{"compound": "tetragonal HgBeC4N4S4", "space_group": "I-4", "method": "DFT-r2SCAN", "effective mass of electrons [mₑ]": 2.69}
{"compound": "rhombohedral Mg2CdZnO4", "space_group": "R3m", "method": "DFT-r2SCAN", "effective mass of electrons [mₑ]": 0.30}
{"compound": "monoclinic Al2Hf2O7", "space_group": "C2/m", "method": "r²SCAN+D3(BJ)-ATM", "effective mass of electrons [mₑ]": 0.61}
{"compound": "Sr3AsBr3", "space_group": "Pm-3m", "method": "DFT-HSE06", "effective mass of electrons [mₑ]": 0.40}
{"compound": "orthorhombic PNO2F6", "space_group": "Cmmm", "method": "rVV10", "remark": "doubtful", "effective mass of electrons [mₑ]": 6.06}
{"compound": "triclinic Li2MgPbSe3S", "space_group": "P1", "method": "TPSS", "remark": "doubtful", "effective mass of electrons [mₑ]": 0.33}
{"compound": "trigonal Cd2Mg2SSe3", "space_group": "P3m1", "method": "DFT-PBEsol", "effective mass of electrons [mₑ]": 0.14}
{"compound": "LiTa2NbO8", "space_group": "Cm", "method": "optB86b-vdW", "remark": "doubtful", "effective mass of electrons [mₑ]": 2.65}